[hybrid DFT (HSE06)] GaSe (gallium selenide), 2D form, bilayer, 180° twist, Se above a hollow site: EA = 3.58 eV
[MACE-MPA-0 (machine-learned potential)] HfSnGeSiO8 [Cmmm, orthorhombic], superlattice, 2/2 stacking: ΔH_f = -2.42 eV atom⁻¹
[revPBE+D3(BJ)] SrNaHg2 [Fm-3m, cubic] (remark: doubtful: it includes the strain energy of another functional's geometry): ΔH_f = -0.39 eV atom⁻¹
[hybrid DFT (HSE06)] ScBiSe2Te, sheet: calculated energy band gap = 1.26 eV